Calculated properties

At the ωB97M-V//ωB97X-D3(BJ) level, the gas-phase dissociation Ru(NMe2) → Ru + NMe2 (remark: not checked against measurements; an atom's spin-orbit lowering may be too small) shows an energy required to break the bond at T = 0 K of 2.33 eV.